Calculated properties

Task: estimate the PBEsol result for ClI$_3$PbTl$_2$ (No. 8) (remark: doubtful: the cell and its end members may not have kept one structure).
Answer: energy relative to the composition-weighted average of Tl$_2$PbI$_4$ and Tl$_2$PbCl$_4$ in their C2/m forms 3.187 meV/atom